First-principles data

Task: estimate the transition-state theory on r2SCAN+rVV10 result for dimethylbis(methylcyclopentadienyl)hafnium adsorbed on methylated amorphous SiO2 (a model of SiOCH), with 2.8 Si-CH3 and 1.4 OH per nm² (1.45 nm² cell, gas at 10 Pa) (remark: not checked against measurements; one patch of a glass that a learned potential made; the slab may have a lower form).
Answer: base-10 logarithm of the equilibrium fractional coverage of the intact adsorbate at 250 °C, without reactions -6.9

Task: estimate the transition-state theory on r2SCAN+rVV10 result for (benzene)(1,3-cyclohexadiene)ruthenium adsorbed on a full inhibitor layer of aniline (bound by aniline → C6H6N* + ½ H2; 1.9 per nm²) on clean (0001) facet of Ru (cell footprint 1.57 nm², gas pressure set to 10 Pa) (remark: not checked against measurements; with estimated vibrations).
Answer: base-10 logarithm of the equilibrium fractional coverage of the intact adsorbate at 250 °C, without reactions -4.6

Q: What does transition-state theory on r2SCAN+rVV10 give for tetrakis(dimethylamido)hafnium adsorbed on a full inhibitor layer of acetylacetone (enol) (bound by Hacac → C5H7O2* + ½ H2; 2.7 per nm²) on clean (110) facet of W (cell footprint 1.48 nm², gas pressure set to 10 Pa) (remark: not checked against measurements; with estimated vibrations)?
A: The base-10 logarithm of the equilibrium fractional coverage of the intact adsorbate at 250 °C, without reactions is -8.6.

Task: estimate the transition-state theory on ωB97M-V//r2SCAN+rVV10 result for Mo(CO)6 adsorbed on a full inhibitor layer of 2,2,6,6-tetramethyl-3,5-heptanedione (enol) (bound by Hthd + NH2* → C11H19O2* + NH3; 1.7 per nm²) on amorphous Si3N4 with 4.3 NH2 and 4.3 NH per nm² (1.16 nm² cell, gas at 10 Pa) (remark: not checked against measurements; one patch of a glass that a learned potential made; the slab has a lower form; with estimated vibrations).
Answer: base-10 logarithm of the equilibrium fractional coverage of the intact adsorbate at 250 °C, without reactions -8.5

Q: What does transition-state theory on r2SCAN+rVV10 give for isopropoxodimethylaluminium adsorbed on a full inhibitor layer of acetylacetone (enol) (bound by Hacac + OH* → C5H7O2* + H2O; 3.6 per nm²) on amorphous Al2O3 film surface with an areal OH density of 7.2/nm² (cell footprint 1.11 nm², gas pressure set to 10 Pa) (remark: not checked against measurements; one patch of a glass that a learned potential made; the slab has a lower form; with estimated vibrations)?
A: The base-10 logarithm of the equilibrium fractional coverage of the intact adsorbate at 250 °C, without reactions is -1.9.